Computed values

Task: estimate the DFT-LDA result for PbSbAsO6 (P312) (remark: doubtful: it includes the strain energy of another functional's geometry).
Answer: mixing enthalpy with respect to P-31m PbSb2O6 and P-31m PbAs2O6 12.98 meV atom⁻¹